First-principles data

## clean Ge(100)-p(2×2) buckled-dimer surface after addition of 9.4 F atoms per nm², recoil ejection of GeF from the surface, kick along the outward normal to the group GeF as a whole, which has 2 Ge-Ge and 2 Ge-F bonds to the surface and whose Ge lies 1.73 Å below the highest atom, 1.28 nm² cell at 0 K, one trajectory after a recoil of 5.927 eV
r2SCAN molecular dynamics results
instantaneous restoring force experienced by the GeF moiety at time 15.57 fs: 3.02 eV/Å
instantaneous restoring force experienced by the GeF moiety at time 32.73 fs: 2.70 eV/Å
instantaneous restoring force experienced by the GeF moiety at time 52.3 fs: 0.88 eV/Å
instantaneous restoring force experienced by the GeF moiety at time 75.19 fs: 0.75 eV/Å
instantaneous restoring force experienced by the GeF moiety at time 98.07 fs: 0.82 eV/Å
instantaneous restoring force experienced by the GeF moiety at time 120.95 fs: 0.62 eV/Å